DFT results

According to r2SCAN, the Au-Ag-In-Bi compound Au$_{3}$AgIn$_{3}$Bi$_{2}$ (space group No. 20) (remark: doubtful: the result may have an error that comes from the set-up or the analysis) has a mean distance from the Bi site to its first shell of neighbours of 3.122 Å.
At the r2SCAN level, the Ni-Cu-Sn-Bi compound Ni$_{2}$Cu$_{4}$SnBi$_{7}$ (space group No. 6) shows a mean distance from the Bi site to its first shell of neighbours of 2.922 Å.
At the r2SCAN level, BaBi2O6 (space group C2/c) shows a mean distance from the Bi site to its first shell of neighbours of 2.122 Å.
At the PBEsol level, Au4Ag2Bi3 (space group C2/m) shows a mean distance from the Bi site to its first shell of neighbours of 3.167 Å.